Simulation summary

Q: What does DFT (PBEsol) give for a Nb_{Ta}[0] center in trigonal HfTaNb (P3m1) (simulation box of 27 atoms)?
A: The density of states N(E) averaged over approximately EF ± 0.4 eV is 1.291 states/eV per atom.

Q: What does r2SCAN+SOC give for a Ru_{Cu}[0] center in tetragonal Ru2NiCu (P4/mmm) (simulation box of 36 atoms)?
A: The density of states N(E) averaged over approximately EF ± 0.4 eV is 1.193 states/eV per atom.

Task: estimate the DFT (PBEsol) result for monoclinic NbNiTe5 (P2_1/m).
Answer: density of states N(E) averaged over approximately EF ± 0.4 eV 0.346 states/eV per atom

Task: estimate the DFT-LDA result for orthorhombic BaCu2Ga5 (Immm).
Answer: density of states N(E) averaged over approximately EF ± 0.4 eV 0.320 states/eV per atom

Task: estimate the DFT (PBEsol) result for rhombohedral La6Ir2PtNi (R3).
Answer: density of states N(E) averaged over approximately EF ± 0.4 eV 0.769 states/eV per atom

Task: estimate the MS-B86bl result for F substituting for O in SrCu7O12 (Im-3) (1 in 24).
Answer: density of states N(E) averaged over approximately EF ± 0.4 eV 0.386 states/eV per atom

Task: estimate the r2SCAN+SOC result for Zr6FeBi2 (P31m).
Answer: density of states N(E) averaged over approximately EF ± 0.4 eV 0.916 states/eV per atom

Task: estimate the DFT-LDA result for a Te_{Se} center (site 1 of 3) in triclinic Nb2Mo2S5Se3 (P1) (1 of 6 replaced).
Answer: density of states N(E) averaged over approximately EF ± 0.4 eV 0.597 states/eV per atom

Task: estimate the vdW-DF-cx result for an Al_{As} center in orthorhombic Ba4AsSe2 (Cmcm) (dopant: Al, 16.7%).
Answer: density of states N(E) averaged over approximately EF ± 0.4 eV 0.527 states/eV per atom

Task: estimate the HSE06 hybrid DFT result for triclinic GeSn2C3 (P1).
Answer: density of states N(E) averaged over approximately EF ± 0.4 eV 0.193 states/eV per atom

Task: estimate the DFT (PBEsol) result for an In_{Ga} center (next to 6 Ga, 1 Rh, 4 Ru and 3 Sc) in rhombohedral ScRu2RhGa4 (R-3m) (1 of 16 replaced).
Answer: density of states N(E) averaged over approximately EF ± 0.4 eV 0.375 states/eV per atom

Task: estimate the r2SCAN meta-GGA result for a Se_{Te}[0] center in orthorhombic Cu2HgSnSe2Te2 (Fmm2) (simulation box of 32 atoms).
Answer: density of states N(E) averaged over approximately EF ± 0.4 eV 0.149 states/eV per atom